DFT results

When Si2H6 adsorbate on a bare hexagonal La2O3(0001) slab (molecular adsorption, coverage 0.83 nm⁻²) is calculated with r2SCAN+rVV10 (remark: at best metastable, as a reacted form is lower in r2SCAN+rVV10), the shortest bond from adsorbate H to surface La is 2.42 Å, the shortest bond from adsorbate Si to surface O is 1.71 Å, the largest change in Si-H bond length on adsorption is 0.129 Å and the largest change in Si-Si bond length on adsorption is 0.053 Å.